At the r2SCAN+U level, gadolinium manganite in No. 62 shows a mean net atomic charge of Gd from Bader analysis of 2.17 e, a mean net atomic charge of Mn from Bader analysis of 1.80 e and a mean net atomic charge of O from Bader analysis of -1.32 e.